When ordered K0.5Li0.5NbO3 (R3, rhombohedral) is calculated with HSE (remark: doubtful: the cell and its end members may not have kept one structure), the energy of mixing from LiNbO3 and KNbO3 in the R3c structure is 49.22 meV/atom.